DFT results

Formula & System & Theory & Remark & Kinetic energy left in the outward centre-of-mass motion of AlCl(OH)$_{2}$(ClH) once free of the surface, estimated for a recoil of 14.79 eV [eV] & Kinetic energy left in the outward centre-of-mass motion of AlCl$_{2}$(OH)(OH$_{2}$) once free of the surface, estimated for a recoil of 17.26 eV [eV] \\
\hline
rearranged form of amorphous Al2O3 with OH, then modified (added HCl: 3.6 per nm²) & recoil ejection of AlCl(OH2) from the surface, kick along the outward normal to the group AlCl(OH2) as a whole, which has 3 Al-O bonds to the surface and whose Al lies 1.47 Å below the highest atom, 1.11 nm² cell at 0 K & r²SCAN molecular dynamics & not checked against measurements; a learned potential made the glass & 3.08 & 3.61 \\